Computed values

PBEsol predicts that BiSbTe3 (Cc) has an energy of formation of -0.05 eV/atom.
MACE-MPA-0 (machine-learned potential) gives CuGaSe₂ (copper gallium diselenide) (P3m1, trigonal) an energy of formation of -0.43 eV/atom. In the lab, CuGaSe2 (I-42d) shows a formation enthalpy of -316.6 kJ/mol.
PBE predicts that WPI (P-6m2) (remark: doubtful: it includes the strain energy of another functional's geometry) has an energy of formation of 0.35 eV/atom.
PBE gives ordered VSe₀.₅Te₁.₅ (P3̄m1, trigonal) (remark: doubtful: it includes the strain energy of another functional's geometry) an energy of formation of -0.37 eV/atom.
PBE predicts that LaYCo4Cd4As4 (Pm) (remark: doubtful: it includes the strain energy of another functional's geometry) has an energy of formation of -0.24 eV/atom.
PBE gives ordered MgSn₀.₅Si₀.₅N₂ (Ama2, orthorhombic) (remark: doubtful: it includes the strain energy of another functional's geometry) an energy of formation of -0.65 eV/atom.
r2SCAN predicts that ordered Hf₀.₅Zr₀.₅SiSe₄ (C222, orthorhombic) has an energy of formation of -0.70 eV/atom.
PBE predicts that Co₃PtNiSi₅ (P4mm, tetragonal) has an energy of formation of -0.32 eV/atom.
PBEsol gives Ni₆BSi₂ (P6̄2m, hexagonal) an energy of formation of -0.55 eV/atom.
PBE predicts that A15 V₃Pb has an energy of formation of 0.21 eV/atom.
r2SCAN gives HfVO₄ (Pc, monoclinic) (remark: doubtful: it includes the strain energy of another functional's geometry) an energy of formation of -3.25 eV/atom.
PET-OMat-S (machine-learned potential) predicts that AgTa₂Sb₃ (P4̄m2, tetragonal) has an energy of formation of 0.07 eV/atom.
PBE gives GeSi4C4Sn (P3m1) an energy of formation of 0.31 eV/atom.
PBE gives PbCaRu₂O₆ (I4̄2m, tetragonal) an energy of formation of -1.37 eV/atom.
LDA gives InGa₂Sb₃ (P3m1, trigonal) an energy of formation of -0.09 eV/atom.
PET-MAD-S 1.6 (machine-learned potential) predicts that CuIn (P3m1, trigonal) (remark: doubtful: it relaxed to a cell whose proportions differ from the given one's by over 8%) has an energy of formation of 0.20 eV/atom.